First-principles data

Task: estimate the optB88-vdW//rev-vdW-DF2 result for decomposition of adsorbed MoO₂(C₂H₅)I to adsorbed MoO₂I and adsorbed C₂H₅ on the Mo(110) surface (remark: the same calculation in rev-vdW-DF2 missed its lab check).
Answer: intrinsic activation energy of the surface step, from the adsorbed reactant 0.42 eV

Q: What does r2SCAN+rVV10//rev-vdW-DF2 give for NH₂N* → NH₂* + N* on Ru(10-11) (remark: the same calculation in rev-vdW-DF2 missed its lab check)?
A: The intrinsic activation energy of the surface step, from the adsorbed reactant is 0.57 eV.